AlScTa2O8 in I-4, no. 82
functional: DFT-PBE
crystallographic density D_x: 7.429 g/cm³
average distance from each atom to its closest neighbor: 1.898 angstrom
a-axis lattice constant: 4.918 angstrom
c-axis lattice parameter: 10.38 angstrom
average Al-site bond length (8 nearest neighbors): 2.247 angstrom

CuMgO2 in P4/mmm, no. 123
functional: DFT-PBEsol
crystallographic density D_x: 3.525 g/cm³
average distance from each atom to its closest neighbor: 1.953 angstrom
a-axis lattice constant: 2.762 angstrom
c-axis lattice parameter: 7.402 angstrom
average Mg-site bond length (4 nearest neighbors): 1.953 angstrom

LiTaO3 in P4/mbm, no. 127
functional: DFT-PBEsol
crystallographic density D_x: 6.924 g/cm³
average distance from each atom to its closest neighbor: 2.051 angstrom
a-axis lattice constant: 5.373 angstrom
c-axis lattice parameter: 3.919 angstrom
shortest Ta nearest-neighbor distance: 1.959 angstrom
experiment: LiTaO3 (R3c): density 7.454 g/cm³

CaF2-type CoSi2, -0.8% biaxial strain in the (110) plane
functional: DFT (LDA)
crystallographic density D_x: 5.224 g/cm³
average distance from each atom to its closest neighbor: 2.277 angstrom
smallest first-neighbour distance of cobalt: 2.277 angstrom
longest Co–neighbour distance in the first coordination sphere: 2.287 angstrom
perpendicular strain ε_⊥ along the (110) normal: 0.672 %
experiment: unstrained CoSi2 (fluorite, Fm-3m): density 4.94 g/cm³ (pycnometry)

ordered Hf0.5Zr0.5O2 in P-4m2, no. 115
functional: DFT-PBE
crystallographic density D_x: 8.072 g/cm³
average distance from each atom to its closest neighbor: 2.071 angstrom
a-axis lattice constant: 3.609 angstrom
c-axis lattice parameter: 5.270 angstrom
average Zr-site bond length (4 nearest neighbors): 2.076 angstrom

GaSb in Immm, no. 71
functional: DFT-PBE
crystallographic density D_x: 6.622 g/cm³
average distance from each atom to its closest neighbor: 2.884 angstrom
a-axis lattice constant: 3.161 angstrom
cell length b: 5.268 angstrom
c-axis lattice parameter: 5.767 angstrom
shortest Ga nearest-neighbor distance: 2.884 angstrom
experiment: GaSb (F-43m): density 5.619 g/cm³ (single crystal, 293 K)

In3As2Sb in I-4m2, no. 119
functional: DFT-r2SCAN
crystallographic density D_x: 5.556 g/cm³
average distance from each atom to its closest neighbor: 2.691 angstrom
a-axis lattice constant: 4.433 angstrom
c-axis lattice parameter: 18.74 angstrom
average In-site bond length (4 nearest neighbors): 2.713 angstrom

ZrGeO4 in P2_1, no. 4
functional: DFT-r2SCAN
crystallographic density D_x: 5.925 g/cm³
average distance from each atom to its closest neighbor: 1.906 angstrom
a-axis lattice constant: 4.988 angstrom
cell length b: 4.824 angstrom
c-axis lattice parameter: 5.321 angstrom
∠(a, c) of the conventional cell: 94.00 deg

SrPbAl4Te8 in P422, no. 89
functional: DFT-PBE
crystallographic density D_x: 5.038 g/cm³
average distance from each atom to its closest neighbor: 2.774 angstrom
a-axis lattice constant: 8.333 angstrom
c-axis lattice parameter: 6.758 angstrom
average Sr-site bond length (8 nearest neighbors): 3.527 angstrom

rock-salt KBr in Fm-3m, no. 225
functional: DFT-PBEsol
crystallographic density D_x: 2.816 g/cm³
average distance from each atom to its closest neighbor: 3.274 angstrom
a-axis lattice constant: 6.547 angstrom
average Br-site bond length (6 nearest neighbors): 3.274 angstrom
experiment: density 2.75 g/cm³ (rocksalt), a = 6.59 Å (298 K)

cristobalite-type GeO2 in P4_12_12, no. 92
functional: DFT-PBE
crystallographic density D_x: 3.662 g/cm³
a-axis lattice constant: 5.097 angstrom
experiment: a = 4.99, c = 7.06 Å (α-cristobalite type); GeO2 (phase not stated): density 4.228 g/cm³ (given as specific gravity)

ordered GaP0.5Sb0.5 in P-4m2, no. 115
functional: DFT-PBE
crystallographic density D_x: 4.820 g/cm³
average distance from each atom to its closest neighbor: 2.496 angstrom
a-axis lattice constant: 4.138 angstrom
c-axis lattice parameter: 5.878 angstrom
average Ga-site bond length (4 nearest neighbors): 2.541 angstrom